{"compound": "monoclinic ZrO2", "space_group": "P21/c", "system": "Sr on Zr's site next to a vacancy of O, charge +1, spin 1/2, on the O site with 3 Zr at a mean 2.09 Å, about C1 symmetry, nucleus: Zr with 7 O at 2.03 to 2.26 Å, 2.17 Å from the atom with the most spin", "method": "DFT-HSE06", "remark": "this charge is never the stable one; the isotropic part is numerically unsure by about 3 MHz; the isotropic part lacks core polarization", "smallest-magnitude principal value of the ⁹¹Zr hyperfine tensor [MHz]": 1.31, "⁹¹Zr principal hyperfine coupling constant of intermediate magnitude [MHz]": 1.48, "A(⁹¹Zr) principal value (largest in magnitude) [MHz]": -6.04}